First-principles data

According to LAK on r2SCAN geometries, an O atom (bonded to 1 In, 1 Ga and 1 Zn at 1.86 to 2.05 Å) in InGaZnO<sub>4</sub> in a low-density amorphous state at 4.75 g/cm³ (undefected host, quenched structure no. 7) (remark: such values missed their lab check; a learned potential made the glass) has a quadrupole coupling C_Q of ¹⁷O of 3.66 MHz.